## Cu4Ni5Rh in P4/mmm
DFT (LDA) results
near-Fermi-level density of states (DOS, window half-width ≈ 0.2 eV): 1.439 states/eV per atom
maximum site-projected spin moment: 0.383 Bohr magnetons

## Cd2HgMg3Se6 in P3m1, under 4 GPa pressure
DFT-PBEsol results
effective mass of electrons: 0.11 mₑ

## La2ScTe in R-3m
DFT-PBEsol results
formation enthalpy: -0.50 eV per atom

## Br6HfHg3Se2 in P2_1/c
MS1 results
remark: doubtful: it includes the strain energy of another functional's geometry
formation enthalpy: -0.88 eV per atom